- Be$_4$ReGa in F$\bar{4}$3m, No. 216, neutral Ga monovacancy, 24-atom supercell, referenced to the pure elements: DFT (PBEsol) ΔE$_f$ 2.08 eV
- Ge$_2$Si in P3m1, No. 156: GFN1-xTB (tight binding) computed energy gap between occupied and unoccupied states 0.094 eV
- Sr4AlTaO8 in C2/m: DFT (PBEsol) (remark: doubtful: it includes the strain energy of another functional's geometry) E$_{form}$ -3.07 eV per atom
- GaAlPSb in R3m, (11-20) surface, 4.1 Å film: HSE06@PBE valence band maximum below the vacuum level 5.71 eV
- brookite titanium dioxide(010) surface, 13.9 Å thick film: DFT (PBEsol) electron affinity (EA) 5.37 eV; vs measured: TiO2 (rutile, P42/mnm): electron affinity = 3.9 eV (approximate)
- molybdenum digermanide (MoGe$_2$) in Pnma, No. 62, (100) facet, 6.3 Å thick film: DFT (PBEsol) near-Fermi-level density of states (DOS, window half-width ≈ 0.2 eV) 0.648 states/eV per atom
- Hf2TiN3 in I4/mmm: DFT (PBE) near-Fermi-level density of states (DOS, window half-width ≈ 0.4 eV) 0.356 states/eV per atom
- zinc-blende gallium arsenide in F$\bar{4}$3m, No. 216, neutral As on the Ga site, 54-atom supercell: DFT (PBE) mean radial shift ⟨Δr⟩ of the defect's first neighbours (negative if inward) 0.105 Å, max. displacement of host atoms 0.105 Å
- layered hexagonal aluminum nitride(10$\bar{1}$0) surface, 17.2 Å thick film: PBEsol+D3(BJ) valence band maximum below the vacuum level 4.60 eV; vs measured: AlN (P63mc): ionisation energy = 9.5 eV (air-exposed epitaxial film, unchanged after sputter and anneal, synchrotron ARUPS)
- m-zirconia(010) surface, 10.4 Å thick film: HSE06@PBE valence band maximum below the vacuum level 4.81 eV
- Mo2S3Se in Pm, sheet, 2 layers: rev-vdW-DF2 harmonic average of the effective mass of holes over crystal directions 1.211 m_e
- NaAlSi(100) surface in P4/nmm, No. 129, 4.1 Å thick film: PBE+D3(BJ) valence band maximum below the vacuum level 3.39 eV
- rock-salt indium nitride(001) surface, 13.9 Å thick film: PET-OMat-S (machine-learned potential) γ$_{surf}$ 0.67 J m-2
- AlBAs$_2$, (11-20) film, ≈9-Å-thick layer, film plane {110} in the underlying cubic frame: HSE06 hybrid DFT valence band maximum below the vacuum level 5.35 eV
- GeSi2N4 in Pm, C substituting for N (site 4 of 8), 1 in 16: DFT (PBE) length of lattice vector a 7.831 Å, lattice parameter b 3.005 Å, length of lattice vector c 7.853 Å, average bond length at the dopant site (3 nearest neighbors) 1.838 Å, relative change in volume per atom 1.236 %
- CdHgS$_2$ in R3m, No. 160, Al substituting for Cd, site fraction 1/7: DFT (PBE) (remark: doubtful: it includes the strain energy of another functional's geometry) ΔE$_{sub}$ -0.72 eV
- Al$_3$BNP$_3$ in Amm2, No. 38: MACE-MPA-0 (machine-learned potential) transverse elastic wave velocity in the polycrystal 4.250 km/s, θ$_D$ from elastic constants 566.9 K
- Ti$_2$NbCo$_9$ in Cmmm, No. 65: SevenNet-l3i5 (machine-learned potential) bulk modulus K 166 GPa
- hafnium titanate (HfTiO$_4$) in P2$_1$2$_1$2, No. 18, (010) facet, 10.1 Å thick film: DFT (PBE) (remark: doubtful: it includes the strain energy of another functional's geometry) γ$_{surf}$ 1.09 J m-2
- ScInO$_3$ in R3c, No. 161: MACE-MPA-0 (machine-learned potential) elastic stiffness coefficient c$_{44}$ 70.87 GPa, ν$_{VRH}$ 0.308, polycrystalline longitudinal sound velocity 6.857 km/s, transverse elastic wave velocity in the polycrystal 3.614 km/s, θ$_D$ from elastic constants 516.6 K
- InScSe$_3$ in P6$_3$/mmc, No. 194: DFT (PBEsol) length of lattice vector a 4.307 Å, length of lattice vector c 16.25 Å
- sodium tantalate (NaTaO$_3$) in Cmcm, No. 63, (100) facet, 14.4 Å thick film: DFT (PBE) valence band maximum below the vacuum level 7.21 eV
- Ga2InN3 in R3, P substituting for N (site 1 of 4), 1 in 12: DFT (PBEsol) ΔE$_{sub}$ 0.90 eV
- niobium phosphide (NbP) in I4$_1$md, No. 109, neutral Nb monovacancy, P-rich environment, 36 atoms per supercell: DFT (PBEsol) (remark: doubtful: it includes the strain energy of another functional's geometry) ΔE$_f$ 2.63 eV